{"formula": "Heusler InNi₂Mg", "case": "Pb replacing Mg, 1 out of 8", "xc": "DFT-PBEsol", "remark": "doubtful", "substitution energy [eV]": 1.17}
{"formula": "stannite Cu2ZnGeSe4", "sg": "I-42m", "case": "W substituting for Cu, 1 in 8", "xc": "MS1", "remark": "doubtful: it includes the strain energy of another functional's geometry", "substitution energy [eV]": 3.46}
{"formula": "Cu₄Ag", "sg": "I4/mmm", "case": "Au replacing Cu (next to 12 Cu), 1 out of 20", "xc": "r²SCAN+rVV10", "substitution energy [eV]": -0.17}
{"formula": "In₂RuHf₆", "sg": "P-62m", "case": "Ga replacing In, 1 out of 6", "xc": "r²SCAN+SOC", "remark": "doubtful: it includes the strain energy of another functional's geometry", "substitution energy [eV]": -0.53}
{"formula": "Ga₄BAs₅", "sg": "I-4", "case": "Ge replacing As (next to 4 Ga), 1 out of 15", "xc": "DFT-r2SCAN", "substitution energy [eV]": 1.53}
{"formula": "C15 NbCo2", "sg": "Fd-3m", "case": "Ag substituting for Co, 1 in 16", "xc": "DFT (LDA)", "remark": "doubtful: it includes the strain energy of another functional's geometry", "substitution energy [eV]": 2.02}
{"formula": "InPd₂Hf", "sg": "P4/mmm", "case": "Mg replacing In, biaxially strained by +1.6% in the ordered crystal's own (001) plane, 1 out of 8", "xc": "DFT-r2SCAN", "substitution energy [eV]": -0.19}
{"formula": "delafossite AlAgO₂", "sg": "R-3m", "case": "Co replacing Ag, 1 out of 7", "xc": "DFT-r2SCAN", "remark": "doubtful", "substitution energy [eV]": 0.42}
{"formula": "famatinite (Cu₃SbS₄)", "case": "Bi replacing Sb, 1 out of 4", "xc": "DFT-r2SCAN", "substitution energy [eV]": 0.23}
{"formula": "Sb2Se2Te", "sg": "R-3m", "case": "Li substituting for Sb, 1 in 26", "xc": "DFT-HSE06", "remark": "doubtful: it includes the strain energy of another functional's geometry", "substitution energy [eV]": -0.92}
{"formula": "K2H2MnOF5", "sg": "P21/m", "case": "P substituting for O, 1 in 4", "xc": "r²SCAN+rVV10", "remark": "not the ground state; doubtful: it includes the strain energy of another functional's geometry", "substitution energy [eV]": 4.98}
{"formula": "orthorhombic CuGeO₃", "case": "Li replacing Ge, 1 out of 6", "xc": "DFT-r2SCAN", "remark": "not the ground state; doubtful: it includes the strain energy of another functional's geometry", "substitution energy [eV]": 3.23}